Calculated properties

At the SevenNet-0 (machine-learned potential) level, MnSi2 (I4/mmm, No. 139) shows a lowest zone-center optical phonon frequency (negative if imaginary) of 174.7 cm⁻¹.